With PBEsol, we obtain for TiVW2N2 (Imm2) a density of states within about 0.2 eV of the Fermi level of 0.485 states/eV per atom, a shear modulus (Hill average) of 160.3 GPa, a Young's modulus (Hill average) of 406.7 GPa, a Drude plasma energy (mean over directions) of 4.428 eV, a resistivity times mean free path, ρλ (mean over directions) of 10.79 10⁻¹⁶ Ω m² and a Poisson's ratio (Hill average) of 0.269.

Calculations on RuMoTaW (P4mm, no. 99) (fixed TiTaMoRu cell) with LDA yield a density of states within about 0.2 eV of the Fermi level of 0.693 states/eV per atom and a mean Fermi velocity of 3.581 10⁵ m/s.

Calculations on TiCrCN (R3m, no. 160) (at 7.5 gigapascals) with HSE06 yield a density of states within about 0.2 eV of the Fermi level of 0.135 states/eV per atom, a spin polarisation near the Fermi level of 39.19 % and a largest spin moment on one atom of 2.532 μB.

With PBEsol, we obtain for AlPt₄Ti (Cmmm, no. 65) a density of states within about 0.2 eV of the Fermi level of 0.441 states/eV per atom.

With PBEsol, we obtain for rock salt beryllium telluride a density of states within about 0.2 eV of the Fermi level of 0.302 states/eV per atom, a mean Fermi velocity of 6.988 10⁵ m/s and an energy relative to the zinc blende structure of 441.7 meV/atom.

Calculations on PtAu2Zn (I-4m2) with HSEsol yield a density of states within about 0.2 eV of the Fermi level of 0.198 states/eV per atom and a mean Fermi velocity of 12.94 10⁵ m/s.

With r2SCAN, we obtain for PtTa (Cmcm, no. 63) (+1.5% biaxial strain parallel to (010)) a density of states within about 0.2 eV of the Fermi level of 0.731 states/eV per atom, a mean Fermi velocity of 3.469 10⁵ m/s, an energy relative to the unstrained cell of 8.750 meV/atom and a mean in-plane stress, positive in tension of 5.604 GPa.

Calculations on Cu₂AgMg₃ (P4/mmm, no. 123) with optB88-vdW yield a density of states within about 0.2 eV of the Fermi level of 0.304 states/eV per atom.

Calculations on GeSb₂Se₂Te₂ (R-3m, no. 166) (-2% biaxial strain parallel to (10-10)) with r2SCAN yield a density of states within about 0.2 eV of the Fermi level of 0.167 states/eV per atom, an energy relative to the unstrained cell of 6.055 meV/atom and a mean in-plane stress, positive in tension of -1.586 GPa.

Calculations on TiSTe (P-3m1, no. 164) (-4.5% biaxial strain parallel to (0001)) with rVV10 yield a density of states within about 0.2 eV of the Fermi level of 0.555 states/eV per atom, an energy relative to the unstrained cell of 36.83 meV/atom and a mean in-plane stress, positive in tension of -5.763 GPa.

With r2SCAN+SOC, we obtain for AlCo₂Mn (Fm-3m, no. 225) a density of states within about 0.2 eV of the Fermi level of 0.559 states/eV per atom, a largest spin moment on one atom of 2.945 μB and a largest orbital moment on one atom, in size of 0.012 μB.

With PBEsol, we obtain for Sc₃Sb₂Se (P-3m1, no. 164) a density of states within about 0.2 eV of the Fermi level of 0.355 states/eV per atom, a shear modulus (Hill average) of 44.04 GPa, a Young's modulus (Hill average) of 110.9 GPa, an elastic constant C11 of 128.6 GPa, an elastic constant C12 of 40.32 GPa and an elastic constant C13 of 58.36 GPa.

With HSE06, we obtain for PrNi2SiGe (Cmcm) (remark: not the ground state) a density of states within about 0.2 eV of the Fermi level of 0.483 states/eV per atom, a spin polarisation near the Fermi level of -12.66 % and a largest spin moment on one atom of 2.007 μB.

With OFR2, we obtain for AgNiTi₂ (Fm-3m, no. 225) a density of states within about 0.2 eV of the Fermi level of 1.668 states/eV per atom and a mean Fermi velocity of 2.277 10⁵ m/s.

With PBEsol, we obtain for SnTa (P6/mmm, no. 191) a density of states within about 0.2 eV of the Fermi level of 0.591 states/eV per atom, a Drude plasma energy (mean over directions) of 3.396 eV, a Drude plasma energy (in the basal plane) of 3.852 eV, a Drude plasma energy (along c) of 2.221 eV, a resistivity times mean free path, ρλ (mean over directions) of 18.80 10⁻¹⁶ Ω m² and a resistivity times mean free path, ρλ (in the basal plane) of 14.55 10⁻¹⁶ Ω m².

With PBEsol, we obtain for FeCo3Pd2 (P2/m) (on the lattice of FeCo3Ni2) a density of states within about 0.2 eV of the Fermi level of 1.015 states/eV per atom, a spin polarisation near the Fermi level of -46.92 % and a largest spin moment on one atom of 2.428 μB.